Simulation summary

With r2SCAN+SOC, we obtain for the (110) surface of ZrTi2C3 (I4/mmm) (8.9 Å film) a near-Fermi-level density of states (DOS, window half-width ≈ 0.2 eV) of 0.163 states/eV per atom.
Calculations on the (101) surface of La2NiAl4Ge2 (I4/mmm) (12.4 Å film) with HSE06 hybrid DFT yield a near-Fermi-level density of states (DOS, window half-width ≈ 0.2 eV) of 0.268 states/eV per atom.
Calculations on hexagonal CaPt₂(101̄0) (P6₃/mmc, hexagonal) (9.3 Å film) with DFT (PBEsol) yield a work function Φ of 3.3 eV.
Calculations on Nb2AlC MAX phase (P63/mmc) with r2SCAN+SOC yield a near-Fermi-level density of states (DOS, window half-width ≈ 0.4 eV) of 0.339 states/eV per atom.